Computed values

| formula | symmetry | case | method | quadrupole coupling eQVzz/h of ²⁷Al [MHz] | net spin on the atom (in its Voronoi cell) [electrons] |
|---|---|---|---|---|---|
| alpha-Al2O3 | R-3c | Bi on Al's site, charge -1, spin 1/2, about C3 symmetry, nucleus: Al with 6 O at 1.88 to 1.99 Å, 3.2 Å from the atom with the most spin | DD-PBE0 on HSE06 geometries | 2.31 | 0.029 |
| wurtzite AlN | P63mc | Ga on Al's site next to interstitial N, charge +2, spin 1/2, about C1 symmetry, nucleus: Al with 4 N at 1.83 to 2.00 Å, 2.48 Å from the atom with the most spin | r2SCAN on HSE06 geometries | 20.5 | 0.020 |